DFT results

* m-HfO2(001) on a-SiO2, O vacancy (charge -2; 5.9 Å into the monoclinic HfO2 from the interface; nearest its centre are Hf at 1.8 Å, Hf at 1.9 Å and Hf at 2.0 Å) in a stack: PBEsol on HSE06 geometries (remark: atoms' shifts narrowly missed their lab check; one small model of the interface) defect-induced initial-state O 1s binding-energy shift for one atom 2.9 Å from the defect center (3rd highest value among 3 site types at that distance) -0.47 eV, defect-induced initial-state O 1s binding-energy shift for one atom 2.9 Å from the defect center (2nd highest value among 3 site types at that distance) -0.39 eV, initial-state O 1s binding-energy shift caused by the defect (mean over 2 atoms 2.9 Å from the defect's centre, the highest in value of 3 sorts there) -0.29 eV, defect-induced initial-state O 1s CLS of a single atom at 3.1 Å from the centre of the defect -0.39 eV, defect-induced initial-state O 1s CLS of a single atom at 3.4 Å from the centre of the defect -0.42 eV, defect-induced initial-state Hf 4f CLS of a single atom at 3.5 Å from the centre of the defect -0.38 eV